DFT results

ZrMo3CN [Imm2]; GGA-PBEsol; bulk modulus B 251 GPa
YScSn2 [Amm2]; SevenNet-0 (machine-learned potential); bulk modulus B 64 GPa
LiPbPdY [F-43m]; GGA-PBEsol; bulk modulus B 84 GPa
SrCaHf3O8 [Cm]; GGA-PBEsol; bulk modulus B 119 GPa
RbKNaP [F-43m]; GGA-PBEsol; bulk modulus B 20 GPa
LaMgY [I4mm]; GGA-PBEsol; bulk modulus B 38 GPa
Cd2YSnN [P4/mmm]; GGA-PBEsol; bulk modulus B 87 GPa
AlMgY4Zn2 [R-3m]; GGA-PBEsol; bulk modulus B 59 GPa
GeMoNi [P-6m2]; GGA-PBEsol; bulk modulus B 226 GPa
HfNb5 [Cmmm]; PET-OMat-S (machine-learned potential); bulk modulus B 146 GPa
Mo2NiRu [P4/mmm]; MACE-MPA-0 (machine-learned potential); bulk modulus B 268 GPa
TiPdCuGa [F-43m]; MACE-MPA-0 (machine-learned potential); bulk modulus B 132 GPa
OSSb2Te [C2/m]; rVV10; bulk modulus B 28 GPa
AlMoPtW [F-43m]; HISS; bulk modulus B 257 GPa
Ca2SSe2Sr [Immm]; vdW-DF3-opt1; bulk modulus B 54 GPa
IrRh2Pt [I4/mmm]; GGA-PBEsol; bulk modulus B 319 GPa